Formula & Symmetry & Case & Functional & Remark & Result \\
\hline
Bi2Te3 & R-3m & sheet, 3 layers & r2SCAN+D3(BJ) & doubtful: it includes the strain energy of another functional's geometry & cleavage energy 0.28 J/m² \\
ordered W₀.₂₅Mo₀.₇₅SeS₀.₅Te₀.₅ & Pm, monoclinic & - & LDA & doubtful: it includes the strain energy of another functional's geometry & formation energy -0.66 eV per atom \\
palladium (Pd) & - & neutral H interstitial, 27-atom cell & PBE & doubtful & density of states within about 0.4 eV of the Fermi level 1.544 states/eV per atom \\
ordered Ge₀.₃₇₅Si₀.₆₂₅ & Pm, monoclinic & neutral Xe interstitial, 32-atom cell, Ge-rich & SevenNet-l3i5 (machine-learned potential) & - & formation energy 5.27 eV \\
ordered Hg₀.₂₅Zn₀.₇₅S & Pm, monoclinic & Sb atom occupying a S lattice site (site 3 of 4), under +2% of biaxial strain in the (010) plane ({11-20} on the underlying hexagonal axes), 1 in 16 & PBEsol & - & substitution energy 2.81 eV \\
L11 PtPd & - & (112̄0) face, 8.4 Å film & r2SCAN & doubtful: it includes the strain energy of another functional's geometry & surface energy 2.02 J/m² \\
TaNbC & P3m1 & Mo substituting for Ta, 1 in 9 & PBE & - & density of states within about 0.4 eV of the Fermi level 0.383 states/eV per atom \\
ordered W₀.₂₅Mo₀.₇₅S₁.₅Se₀.₅ & Cm, monoclinic & neutral S monovacancy (site 5 of 6), 24-atom cell & PBE+D3(BJ) & - & mean outward shift of the defect site's first shell of neighbours -0.025 Å; largest shift of a host atom 0.051 Å \\